First-principles data

At the r²SCAN level, Ni3Te2 [P21/m] shows an E_f of -0.1 eV/atom.